Computed values

| compound | symmetry | system | method | remark | hole mass (harmonic mean over directions) [m_e] |
|---|---|---|---|---|---|
| Mn2ZrTiO6 | R3, No. 146 | - | GGA-PBEsol | doubtful | 5.657 |
| Zn2InAl3O8 | Cm | - | PW91 | doubtful | 2.127 |
| HfSSe | - | freestanding sheet | LDA | - | 0.180 |
| Mn2OS | P-4m2, No. 115 | - | RPBE | doubtful | 0.647 |
| hafnium silicate (HfSiO4) | P-4m2, No. 115 | - | GGA-PBEsol | doubtful | 3.266 |
| ZnBi2Te4 | - | freestanding sheet, +3.6% biaxial strain in its plane | LDA | doubtful | 0.358 |
| zinc metasilicate (ZnSiO3) | R32, No. 155 | +3.6% uniaxial strain along [0001], other dimensions held | GGA-PBE | doubtful | 1.354 |
| matlockite-type SrFCl | P4/nmm | -1.2% biaxial strain in the (001) plane | r²SCAN | - | 1.540 |